{"compound": "clean m-HfO2(001)", "system": "B atom (bonded to 3 F, and to O of the surface) of intact adsorbed BF3, coverage 0.95 per nm²", "method": "r2SCAN ΔSCF on r2SCAN+rVV10 geometries", "remark": "its lab check passed, but had no case like this; the surface is metastable, as it has a lower form; partly dissociated, with a bond stretched by over 18%; at best metastable, as a reacted form is lower; a bond of the surface opens", "core-level B 1s binding energy (from the vacuum level of the adsorbate-free surface, calibrated to one measured line) [eV]": 200.11}
{"compound": "the gas-phase dissociation Co(CO)2(NO)(NMe3)⁺ → Co(CO)2(NO) + NMe3⁺", "method": "ωB97M-V//ωB97X-D3(BJ)", "remark": "not checked against measurements; spin-contaminated", "dissociation energy at 0 K [eV]": 2.29}
{"compound": "aqueous conversion of [V(NH2OH)(H2O)5]³⁺ (octahedral, triplet, ligand bound by 1 O on N, protonated at amine N) to [V(NH2OH)(H2O)6]³⁺ (capped trigonal prismatic, triplet, ligand bound by 1 O on N, protonated at amine N)", "system": "balanced by liquid water; ligand, in any protonation state: hydroxylamine", "method": "r2SCAN-D4/SMD//B3LYP-D4 with no outer waters", "remark": "not checked against measurements", "standard Gibbs energy change at 25 °C [kJ/mol]": 32.2}
{"compound": "ZrHfO4", "space_group": "Pc, No. 7", "system": "Al-on-Hf substitution next to a W-on-Hf substitution (Al_{Hf}–W_{Hf}), polar orthorhombic phase, Hf and Zr in alternate (001) planes, charge 0, spin 1/2, about C1 symmetry, nucleus: Al with 6 O at 1.89 to 2.13 Å, part of the defect, 3.76 Å from the atom with the most spin", "method": "r2SCAN on HSE06 geometries", "net spin on the atom (in its Voronoi cell) [electrons]": 0.000}
{"compound": "Pca2₁ ZrO2 with La on 9.38% and V on 9.38% of the cation sites", "system": "stress-free, one quasi-random Zr26La3V3O64 cell, single domain, axis 1 the long one and 3 along the polarization as counted from fluorite", "method": "LDA", "remark": "not checked against measurements", "elastic constant C44 [GPa]": 65, "elastic constant C55 [GPa]": 47, "elastic constant C66 [GPa]": 83}
{"compound": "2H-MoSe2 (P63/mmc) with Sb on 2.08% of the Se sites (6.7×10²⁰ cm⁻³)", "system": "bulk layered crystal, periodic array of neutral dopants, at the undoped r2SCAN+rVV10 lattice, no spin-orbit coupling", "method": "TASK on r2SCAN+rVV10 geometries", "remark": "not checked against measurements", "energy of the conduction valley at 0.25 of the way from K to H relative to the band edge (undoped host) [eV]": 0.032, "change on doping in the energy of the conduction valley at 0.25 of the way from K to H relative to the band edge [eV]": 0.024, "depth of the valence valley at K below the valence band edge (undoped host) [eV]": 0.330, "change on doping in the depth of the valence valley at K below the valence band edge [eV]": -0.114}
{"compound": "a-GaZnO (Ga:Zn = 5:1)", "system": "Ga atom (bonded to 4 O at 1.82 to 1.90 Å), defect-free, quenched sample 8", "method": "LAK on r2SCAN geometries", "remark": "such values missed their lab check; a learned potential made the glass", "quadrupole coupling C_Q of ⁷¹Ga [MHz]": 8.8}
{"compound": "amorphous-SiO2/β-Ga2O3(001) stack", "system": "mean line of the regular O atoms inside the β-Ga2O3 in a stack", "method": "PBEsol on HSE06 geometries", "remark": "one small model of the interface", "standard deviation over atoms of the initial-state O 1s shift [eV]": 0.36}
{"compound": "amorphous In-Ga-Zn oxide (In:Ga:Zn = 2:1:2)", "system": "Zn atom (bonded to 4 O; 3.61 Å from the defect) at an O vacancy (charge +2; the missing O was bonded to 3 In and 1 Zn; nearest metals Zn at 2.0 Å, In at 2.2 Å, In at 2.6 Å, Zn at 2.8 Å and In at 3.2 Å)", "method": "LAK on r2SCAN geometries", "remark": "such values missed their lab check; a learned potential made the glass", "quadrupole coupling C_Q of ⁶⁷Zn [MHz]": -16.0}
{"compound": "wurtzite BeO", "system": "Li-on-Be substitution (Li_{Be}), charge -1", "method": "r2SCAN", "remark": "such values missed their lab check, which had only other elements; functionals differ on Be's initial-state shifts", "initial-state Be 1s binding-energy shift from the perfect crystal (mean over 10 atoms 2.7 Å from the defect's centre) [eV]": -0.81}
{"compound": "substitutional Ga at a top-layer Si site of the Si/Ti-terminated Ti5Si3(0001) surface", "method": "RPBE on rescaled rev-vdW-DF2 geometries", "remark": "the same calculation in rev-vdW-DF2 missed its lab check on pure metals", "substitution energy (Ga taken from gaseous GaH3 minus 3/2 H2, Si returned to solid Si) [eV]": -0.45, "segregation energy (from the like site 5.1 Å deep, negative if this site is favored) [eV]": -0.17}
{"compound": "a-InGaO (In:Ga = 2:1)", "system": "O atom (bonded to 2 In and 2 Ga at 1.93 to 2.46 Å), defect-free, quenched sample 6", "method": "LAK on r2SCAN geometries", "remark": "such values missed their lab check; a learned potential made the glass", "quadrupole coupling C_Q of ¹⁷O [MHz]": -4.27}
{"compound": "gas-phase dissociation NbCl4(NEtMe) → NbCl3(NEtMe) + Cl", "method": "B2GP-PLYP-D3(BJ)//ωB97X-D3(BJ)", "remark": "not checked against measurements", "bond dissociation energy at 0 K [eV]": 3.18}
{"compound": "amorphous Al2O3/amorphous InGaZn4O7 heterostructure", "system": "Zn atom (bonded to 3 O at 1.93 to 2.10 Å and 1 N at 2.04 Å; bonded to the added N; 5.4 Å into the amorphous InGaZn4O7 from the interface) at N on O's site with added H (charge 0; 6.8 Å into the amorphous InGaZn4O7 from the interface) in a stack", "method": "PBEsol ΔSCF on HSE06 geometries", "remark": "atoms' shifts narrowly missed their lab check; one small model of the interface; includes a wider rearrangement of the stack", "core-level Zn 2p binding-energy shift (relative to the same atom without the defect) [eV]": 0.32, "initial-state part of the Zn 2p shift (relative to the same atom without the defect) [eV]": 0.66, "final-state (screening) part of the Zn 2p shift (relative to the same atom without the defect) [eV]": -0.34}
{"compound": "amorphous In-Ga-Zn oxide (In:Ga:Zn = 3:2:1)", "system": "Ga atom (with a share of the trapped electrons; neighbours O at 1.88, 1.89 and 1.98 Å; nearest metal Ga at 2.60 Å; 1.68 Å from the defect) at an O vacancy (charge 0; the missing O was bonded to 1 In and 2 Ga; nearest metals Ga at 1.5 Å, Ga at 1.7 Å, In at 2.7 Å, Ga at 3.3 Å and Zn at 3.6 Å)", "method": "LAK on r2SCAN geometries", "remark": "such values missed their lab check; a learned potential made the glass", "quadrupole coupling C_Q of ⁷¹Ga [MHz]": 23.4, "field-gradient asymmetry η": 0.15}
{"compound": "hexagonal La2O3", "space_group": "P-3m1, No. 164", "system": "Ge-on-La substitution next to a Ge-on-La substitution (Ge_{La}–Ge_{La}), charge +1, spin 1/2, about C1 symmetry", "method": "r2SCAN on HSE06 geometries", "remark": "this charge is never the stable one", "net spin on all the Ge atoms [electrons]": 0.48, "net spin on all the La atoms [electrons]": 0.03, "net spin on all the O atoms [electrons]": 0.49}
{"compound": "the gas-phase dissociative ionization e⁻ + Mn(CF3)(CO)5 → Mn(CO)5⁺ + CF3 + 2 e⁻", "method": "B2GP-PLYP-D3(BJ)//ωB97X-D3(BJ)", "remark": "not checked against measurements", "thermochemical threshold energy at 0 K [eV]": 10.42}
{"compound": "α-Al2O3", "space_group": "R-3c, No. 167", "system": "Ca-on-Al substitution next to a La-on-Al substitution (Ca_{Al}–La_{Al}), charge 0, spin 1/2, about C1 symmetry, nucleus: Al with 6 O at 1.80 to 1.99 Å, 1.96 Å from the atom with the most spin", "method": "DD-PBE0 on HSE06 geometries", "quadrupole coupling eQVzz/h of ²⁷Al [MHz]": 3.96, "net spin on the atom (in its Voronoi cell) [electrons]": -0.009}
{"compound": "C2H6(ads) → 2 CH3(ads) on Mo5Si3(110) with Si termination", "method": "RPBE//rev-vdW-DF2", "energy of the transition state relative to the gas-phase reactant [eV]": 2.62}
{"compound": "wurtzite AlN", "space_group": "P63mc, No. 186", "system": "Ga-on-Al substitution next to a Zn-on-Al substitution (Ga_{Al}–Zn_{Al}), charge 0, spin 1/2, about Cs symmetry, nucleus: Al with 4 N at 1.87 to 1.90 Å, 1.9 Å from the atom with the most spin, mean of 2 alike", "method": "r2SCAN on HSE06 geometries", "remark": "the isotropic part lacks core polarization", "isotropic ²⁷Al hyperfine coupling a [MHz]": -21.1, "axial ²⁷Al hyperfine coupling b (A∥ = a + 2b) [MHz]": 0.75}
{"compound": "a-InGaZnO4 (cooling rate 3 K/ps)", "system": "12 O atoms (those within 4 Å of the defect) at an O vacancy (charge +2; the missing O was bonded to 1 Ga and 2 Zn; nearest metals Zn at 2.2 Å, Ga at 2.7 Å, Zn at 2.8 Å, Zn at 3.0 Å and Ga at 3.5 Å)", "method": "r2SCAN", "remark": "not checked against measurements; a learned potential made the glass; includes a lasting rearrangement of the glass; without the cell's charged background, about 0.2 eV higher per unit of positive charge", "mean initial-state O 1s binding-energy shift (relative to the same atoms without the defect) [eV]": 0.20}
{"compound": "reaction Ru(PhEt)(chd)* → Ru(cyclo[CH2CHCHCHCHCH])(PhEt)* + H* on Ru(10-15) precovered with 1.2 PhEt per nm²", "system": "1.69 nm² cell, PhEt: ethylbenzene, chd: 1,3-cyclohexadiene", "method": "rev-vdW-DF2", "remark": "this method missed its lab check on clean surfaces' barriers; an adsorbate's ring lies on the surface, and has nearly left its metal", "activation barrier from the adsorbed reactant [eV]": 0.38}
{"compound": "a-GaZnO (Ga:Zn = 2:1)", "system": "O atom (bonded to 2 Ga and 1 Zn; 3.24 Å from the defect) at an O vacancy with two H 3.4 and 5.8 Å away (charge +2; as one H on metal and a hydroxyl; the missing O was bonded to 2 Ga and 1 Zn; the metals nearest to the vacant site are Ga at 1.7 Å, Ga at 2.0 Å, Zn at 2.2 Å, Ga at 3.3 Å and Zn at 3.4 Å)", "method": "r2SCAN", "remark": "such values missed their lab check; a learned potential made the glass; includes a lasting rearrangement of the glass", "quadrupole coupling C_Q of ¹⁷O [MHz]": 5.87, "field-gradient asymmetry η": 0.59}
{"compound": "amorphous mixed oxide of indium, gallium and zinc in the atomic proportions 4:1:1", "system": "O atom (bonded to 3 In; 2.64 Å from the defect) at interstitial H (charge +1; as a hydroxyl; nearest metals In at 2.5 Å, In at 2.5 Å, In at 2.8 Å, In at 3.0 Å and In at 3.3 Å)", "method": "r2SCAN", "remark": "such values missed their lab check; a learned potential made the glass", "quadrupole coupling C_Q of ¹⁷O [MHz]": 4.20, "field-gradient asymmetry η": 0.40}